DFT results

DFT-r2SCAN predicts that Ti₂BeGe₂ [#127] has a ρ of 5.61 g/cm3, an E_hull (compound itself excluded from the hull) of 195 meV atom⁻¹, an atomization energy per atom of 4.54 eV/atom and a total DOS at the Fermi energy of 0.56 per eV per atom.